Simulation summary

| compound | symmetry | system | functional | remark | result |
|---|---|---|---|---|---|
| (112)-oriented Sn5Yb3 surface | Cmcm, orthorhombic | - | r2SCAN meta-GGA | - | E_surf 0.7 J/m^2 |
| BiGeTe3 | P-31m, trigonal | temperature: 600, bands: hse06, carriers: electrons, doping: 19 | phonons at Γ and the response to a field (r²SCAN+rVV10) | - | ε_static as supplied to AMSET 28.4; polar phonon effective energy ħω_eff 14 meV |
| (10-10)-oriented InAuO2 surface | P6_3/mmc, hexagonal | - | r2SCAN meta-GGA | - | E_surf 0.8 J/m^2 |
| Ga5Cu3Sr2 | Ibam, orthorhombic | - | r2SCAN meta-GGA | - | computed VBM–CBM gap 0.0 eV |
| Chevrel phase LiMo6Se8 | R-3 | - | r2SCAN meta-GGA | the magnetic order is undecided | maximum on-site magnetic moment 0.05 μB; saturation magnetization 0.02 T; absolute spin polarisation at the Fermi level 10 %; lowest energy among non-FM spin configurations, referenced to FM 0.0 meV per magnetic atom |
| CrDy3O6 | R-3, rhombohedral | - | HSE06 hybrid DFT | 4f levels left out | computed minimum direct band gap 5.03 eV |
| Ca4Sr8Ba | I4/m, tetragonal | - | r²SCAN, from the optical spectrum | - | free-carrier plasma frequency ω_p 2.22 eV |
| Ga3Ni2La3 | C2/m, monoclinic | - | r²SCAN, from the optical spectrum | - | free-carrier plasma frequency ω_p 2.30 eV |